DFT results

crystal & space group & system & functional & remark & result \\
\hline
a 5-layer stack of BN in Ab Ba Ac Ca Ac stacking & - & sites lettered from the bottom, anions in capitals & optB86b-vdW & not checked against measurements & lattice parameter fixed to that of the isolated monolayer 2.510 Å; interlayer E_bind (per interface) 25.41 meV/Å^2; dipole potential step (upper vacuum relative to lower vacuum) 147.6 mV; out-of-plane 2D polarisation (positive upwards) 1.307 pC/m \\
the reaction acac* → CH3C(CH)O* + CH3CO* on Al/Rh-terminated RhAl(110) & - & acac: acetylacetonate & rev-vdW-DF2 & - & breaking C–C bond length in the transition state 2.08 Å; magnitude of the imaginary vibrational wavenumber at the saddle point, slab kept rigid 165 1/cm; Bader charge on the adsorbate in the transition state (net) -1.60 e; zero-point vibrational energy correction to the forward reaction barrier -0.05 eV \\
tin atom replacing silicon in a free-standing MoSi2N4 monolayer & - & - & HSE06 & an unsure charge correction; such values missed their lab check & ε(-/2-) − E_v 1.75 eV; E_c − ε(-/2-) 0.53 eV; defect level ε(-1/-2) with respect to the vacuum level -4.05 eV \\
Ti2N & P42/mnm & Mn on N's site, rich limits set by the pure elements or spontaneous vacancies, ignoring other compounds & r2SCAN & not checked against measurements & solution energy of Mn under Ti-rich conditions, relative to bulk Mn 2.65 eV; solution energy of Mn under N-rich conditions, relative to bulk Mn 7.05 eV \\
low-density amorphous structure of InGaZnO4 at 5.53 grams per cubic centimetre & - & O atom (bonded to 1 Ga and 2 Zn; 3.10 Å from the defect) at interstitial H (charge +1; as a hydroxyl; nearest metals Ga at 2.4 Å, In at 2.7 Å, Ga at 2.8 Å, Zn at 2.9 Å and In at 3.5 Å) & LAK on r²SCAN geometries & such values missed their lab check; a learned potential made the glass & C_Q (e²qQ/h) of ¹⁷O 4.67 MHz \\
non-crystalline Si4O5N2 & - & one Xe atom, energetically preferred site in one glass model, centered 2.58 Å from the nearest atom of the unperturbed network, closest approach Xe–O at 2.91 Å & r²SCAN on r²SCAN+rVV10 geometries & not checked against measurements; a learned potential made the glass & solution energy (relative to the free gas, negative if bound) 1.02 eV \\
ligand dissociation Ir(CH3NC(CH3)NCH2)* → Ir* + CH3NC(CH3)NCH2* on the mixed Al/Ir-terminated (110) face of IrAl & - & - & harmonic transition-state theory on RPBE//rev-vdW-DF2 & the barrier may be too low, as DFT didn't follow the whole path & log10 of the rate constant of the forward reaction in s⁻¹ at 200 °C 1.8; log10 of the rate constant of the forward reaction in s⁻¹ at 300 °C 3.7; log10 of the rate constant of the forward reaction in s⁻¹ at 400 °C 5.1; log10 of the site-normalized backward rate constant in s⁻¹ at unit coverages, 300 °C 3.8 \\
ZrRhGa & P-62m & structure optimized with r2SCAN & LAK + Boltzmann transport with a constant mean free path & the same calculation in r2SCAN missed its lab check; so anisotropic that a polycrystal's value can lie far from the mean & ordinary low-field Hall coefficient R_H for B ∥ a at 295 K (negative for electrons) -1.81 ×10⁻¹⁰ m³/C; 295 K low-field ordinary Hall coefficient (B along c, electrons negative, holes positive) 7.63 ×10⁻¹⁰ m³/C; directionally averaged low-field Hall coefficient R_0 at T = 295 K 1.33 ×10⁻¹⁰ m³/C \\
the reaction CCN* → CN* + C* on Si-terminated tetragonal MoSi2(112) & - & - & harmonic transition-state theory on rev-vdW-DF2 & this method missed its lab check on barriers; the surface itself rearranges & log10 of the site-normalized backward rate constant in s⁻¹ at unit coverages, 300 °C 5.0 \\
decomposition of surface-bound CH3CO to surface-bound CH3C and oxygen adatom on Cu(111) & - & - & rev-vdW-DF2 & this method missed its lab check & forward barrier E_a,fwd, referenced to the adsorbed reactant 1.68 eV \\
gaseous IrMe⁺ & - & quartet, cation of: methyliridium & B2GP-PLYP-D3(BJ)//ωB97X-D3(BJ) & the doublet is spin-contaminated, so the true gap may differ much & ΔE_el(quartet → doublet) 0.48 eV \\
Rh on Ni's site in amorphous Ni55W45 & - & mean over sites & r2SCAN & not checked against measurements; a learned potential made the glass & energy of substitution with Rh and Ni chemical potentials taken from the bulk elements -0.08 eV \\